{"formula": "SrIr2Al9", "sg": "P6/mmm", "xc": "r2SCAN meta-GGA", "Vzz(Ir) [×10²¹ V/m²]": -7.84, "EFG asymmetry parameter η at the Ir site": 0.00}
{"formula": "La3Ir2Si4", "sg": "C2/m", "xc": "r2SCAN meta-GGA", "Vzz(Ir) [×10²¹ V/m²]": 29.5, "EFG asymmetry parameter η at the Ir site": 0.77, "magnitude of CQ(Ir) [MHz]": 581, "highest nuclear quadrupole resonance frequency of iridium [MHz]": 318}
{"formula": "intermetallic Lu2Au2In", "sg": "P4/mbm, tetragonal", "xc": "r2SCAN meta-GGA", "Vzz(Au) [×10²¹ V/m²]": -16.6, "EFG asymmetry parameter η at the Au site": 0.98}
{"formula": "intermetallic BaPt2Zn5", "sg": "Immm, orthorhombic", "xc": "r2SCAN meta-GGA", "Vzz(Pt) [×10²¹ V/m²]": 4.47, "EFG asymmetry parameter η at the Pt site": 0.05}
{"formula": "intermetallic Sc4RhIr2Ga", "sg": "R-3m, rhombohedral", "xc": "r2SCAN meta-GGA", "Vzz(Ir) [×10²¹ V/m²]": -1.54, "EFG asymmetry parameter η at the Ir site": 0.00, "magnitude of CQ(Ir) [MHz]": 30.4, "highest nuclear quadrupole resonance frequency of iridium [MHz]": 15.2}
{"formula": "C12H8Cl2N2O2Os", "sg": "Pc, monoclinic", "xc": "r2SCAN+rVV10", "Vzz(Os) [×10²¹ V/m²]": 36.6, "EFG asymmetry parameter η at the Os site": 0.07, "magnitude of CQ(Os) [MHz]": 762, "highest nuclear quadrupole resonance frequency of osmium [MHz]": 381}
{"formula": "intermetallic Ba8RhAgAu2", "sg": "P2/m, monoclinic", "xc": "r2SCAN meta-GGA", "Vzz(Au) [×10²¹ V/m²]": 6.32, "EFG asymmetry parameter η at the Au site": 0.31}
{"formula": "mercury tungsten oxide Hg2W2O7", "sg": "P2/c, monoclinic", "xc": "r2SCAN meta-GGA", "Vzz(Hg) [×10²¹ V/m²]": -57.0, "EFG asymmetry parameter η at the Hg site": 0.15, "magnitude of CQ(Hg) [MHz]": 534, "highest nuclear quadrupole resonance frequency of mercury [MHz]": 268, "EFG asymmetry parameter η at the W site": 0.43}
{"formula": "intermetallic Sc4Ni3Pt2", "sg": "C2/m, monoclinic", "xc": "r2SCAN meta-GGA", "Vzz(Pt) [×10²¹ V/m²]": 12.3, "EFG asymmetry parameter η at the Pt site": 0.66}
{"formula": "intermetallic Ba3Au2Zn3", "sg": "Cmcm, orthorhombic", "xc": "r2SCAN meta-GGA", "Vzz(Au) [×10²¹ V/m²]": 26.9, "EFG asymmetry parameter η at the Au site": 0.03, "magnitude of CQ(Au) [MHz]": 356, "highest nuclear quadrupole resonance frequency of gold [MHz]": 178}
{"formula": "intermetallic Ba2AuZn4Ga3", "sg": "P-4m2, tetragonal", "xc": "r2SCAN meta-GGA", "Vzz(Au) [×10²¹ V/m²]": 27.3, "EFG asymmetry parameter η at the Au site": 0.00}
{"formula": "Y5Pt2", "sg": "C2/c", "xc": "r2SCAN meta-GGA", "Vzz(Pt) [×10²¹ V/m²]": 29.0, "EFG asymmetry parameter η at the Pt site": 0.91}
{"formula": "potassium gold tantalum selenide K2AuTaSe4", "sg": "Fddd, orthorhombic", "xc": "r2SCAN+rVV10", "Vzz(Au) [×10²¹ V/m²]": -13.4, "EFG asymmetry parameter η at the Au site": 0.12}
{"formula": "intermetallic MgPtZn", "sg": "P-6m2, hexagonal", "xc": "r2SCAN meta-GGA", "Vzz(Pt) [×10²¹ V/m²]": -9.46, "EFG asymmetry parameter η at the Pt site": 0.00}
{"formula": "calcium gold fluoride CaAu2F12", "sg": "C2, monoclinic", "xc": "r2SCAN+rVV10", "Vzz(Au) [×10²¹ V/m²]": -3.55, "EFG asymmetry parameter η at the Au site": 0.09}
{"formula": "intermetallic Sr3PtIn", "sg": "C2/m, monoclinic", "xc": "r2SCAN meta-GGA", "Vzz(Pt) [×10²¹ V/m²]": 11.1, "EFG asymmetry parameter η at the Pt site": 0.31}
{"formula": "potassium gold telluride KAuTe", "sg": "P63/mmc, hexagonal", "xc": "r2SCAN+rVV10", "Vzz(Au) [×10²¹ V/m²]": 38.6, "EFG asymmetry parameter η at the Au site": 0.00}
{"formula": "intermetallic La3Rh7Ir2", "sg": "R-3m, rhombohedral", "xc": "r2SCAN meta-GGA", "Vzz(Ir) [×10²¹ V/m²]": -7.51, "EFG asymmetry parameter η at the Ir site": 0.00, "magnitude of CQ(Ir) [MHz]": 148, "highest nuclear quadrupole resonance frequency of iridium [MHz]": 74.0}
{"formula": "intermetallic TbPt2In", "sg": "P63/mmc, hexagonal", "xc": "r2SCAN meta-GGA", "Vzz(Pt) [×10²¹ V/m²]": -14.5, "EFG asymmetry parameter η at the Pt site": 0.00}
{"formula": "intermetallic NbPtAu", "sg": "Cmcm, orthorhombic", "xc": "r2SCAN meta-GGA", "Vzz(Nb) [×10²¹ V/m²]": 1.10, "magnitude of CQ(Nb) [MHz]": 8.53, "highest nuclear quadrupole resonance frequency of niobium [MHz]": 1.34, "Vzz(Pt) [×10²¹ V/m²]": 7.44, "EFG asymmetry parameter η at the Pt site": 0.10}
{"formula": "intermetallic PtCu3Zn", "sg": "C2/m, monoclinic", "xc": "r2SCAN meta-GGA", "Vzz(Pt) [×10²¹ V/m²]": -3.83, "EFG asymmetry parameter η at the Pt site": 0.05}
{"formula": "intermetallic SrPt3Al9", "sg": "R32, rhombohedral", "xc": "r2SCAN meta-GGA", "Vzz(Pt) [×10²¹ V/m²]": -2.78, "EFG asymmetry parameter η at the Pt site": 0.97}
{"formula": "Ca2LaRu", "sg": "Pnma", "xc": "r2SCAN meta-GGA", "Vzz(Ca) [×10²¹ V/m²]": 2.37, "EFG asymmetry parameter η at the Ca site": 0.80, "magnitude of CQ(Ca) [MHz]": 2.34, "highest nuclear quadrupole resonance frequency of calcium [MHz]": 0.466, "EFG asymmetry parameter η at the La site": 0.15}
{"formula": "intermetallic YPt2ZnGa", "sg": "I-4m2, tetragonal", "xc": "r2SCAN meta-GGA", "Vzz(Pt) [×10²¹ V/m²]": -25.0, "EFG asymmetry parameter η at the Pt site": 0.12}